Computed values

r²SCAN run on Ti2Mo2Ru (I4/mmm) finished: ΔE_f = -0.46 eV/atom
r²SCAN run on cubic niobium cobalt silicide (NbCoSi) (#216) finished: ΔE_f = -0.64 eV/atom
r²SCAN run on tetragonal intermetallic Ru3AgCu2 (#123) finished: ΔE_f = 0.50 eV/atom
PET-OMAD-S (machine-learned potential) run on monoclinic AuAgSr2PSb (#8) finished: ΔE_f = -0.80 eV/atom